Q: What does HSE06 give for ZrTiSi2O8 [I-4m2] (remark: doubtful: it includes the strain energy of another functional's geometry)?
A: The E_mix (ref. ZrSiO₄ and TiSiO₄, both I41/amd) is 24.45 meV per atom.

Task: estimate the PBEsol result for RuAgZn₂ [P4/mmm].
Answer: elastic tensor component C13 146.1 GPa, elastic tensor component C33 196.6 GPa, elastic tensor component C44 107.8 GPa, direction-averaged Drude plasma frequency 4.605 eV, free-carrier plasma energy in the ab plane 4.970 eV and free-carrier plasma energy in the c direction 3.768 eV